Computed values

With HISS + transition-state theory with r²SCAN prefactors, we obtain for hydrogen interstitial (H_i) in amorphous InGaZnO₄ (168-atom supercell, sample 4) (remark: a learned potential made the glass; the activation energy is too high, to judge by measurements) a log₁₀(D / cm² s⁻¹) in charge state +1 at 100 °C of -21.9.